Simulation summary

1. MgPt2Ga (space group #139): DFT (r2SCAN) interband imaginary permittivity ε″ at 3 eV 13, interband imaginary permittivity ε″ at 5 eV 7.8
2. AgIn6Ga3 (space group #14): DFT (r2SCAN) plasma frequency ωp 5.29 eV, root-mean-square Fermi velocity 8.07 ×10⁵ m/s, electrical resistivity times electron MFP 15.0 ×10⁻¹⁶ Ω m², minimum plasma frequency 5.08 eV, largest principal value of ωp 5.48 eV, ρλ product along the best axis 14.4 ×10⁻¹⁶ Ω m²
3. SrNiRhSi2 (space group #119): DFT (r2SCAN) Ni 3d orbital occupancy per atom 8.9, Ni 3d-band center vs. EF (occupied states) -2.38 eV, Rh 4d orbital occupancy per atom 8.5, Rh 4d-band center vs. EF (occupied states) -3.40 eV, Si 3p orbital occupancy per atom 3.1, Si 3p-band center vs. EF (occupied states) -3.37 eV
4. Cu3SnBr2F6 (space group #12): DFT (r2SCAN) total magnetic moment per atom 0.08 μ_B/atom
5. RbAg3S2 (space group C2/m): hybrid DFT (HSE06) calculated minimum direct energy gap 1.23 eV, calculated SOC-corrected band gap 1.15 eV
6. Li2TaNbS4 (space group P-6m2): r²SCAN + spin-orbit coupling spin-splitting energy ΔE (VB) 0.00 meV, magnitude of the conduction-band spin splitting 14 meV
7. Sr2RhPt3Sb4 (space group #115): DFT (r2SCAN) plasma frequency ωp 3.97 eV, root-mean-square Fermi velocity 5.00 ×10⁵ m/s, electrical resistivity times electron MFP 17.1 ×10⁻¹⁶ Ω m², minimum plasma frequency 2.56 eV, largest principal value of ωp 4.52 eV, ρλ product along the best axis 12.8 ×10⁻¹⁶ Ω m²
8. KPu2I6 (space group #162): r²SCAN+U Pu-projected spin moment magnitude from a calculation with spin-orbit coupling 5.15 Bohr magnetons, net μ_spin (SOC) 10.72 μB per formula unit
9. YMgZn2Ga2 (space group #164): DFT (r2SCAN) B0 74 GPa
10. SrPd12 (space group #139): DFT (r2SCAN) interband imaginary permittivity ε″ at 3 eV 11, interband imaginary permittivity ε″ at 5 eV 5.3
11. MgPd12Ga3 (space group #123): DFT (r2SCAN) real part ε1 of the complex permittivity for 633 nm light -2.4, imaginary part of the dielectric constant at a wavelength of 633 nm 28
12. K2MgV2O7 (space group #136): DFT (r2SCAN) ∂Eg/∂p 6.2 meV/GPa, calculated band gap volume deformation potential -0.24 eV, calculated V(∂Eg^dir/∂V) -0.16 eV, inverse volume compressibility 39.0 GPa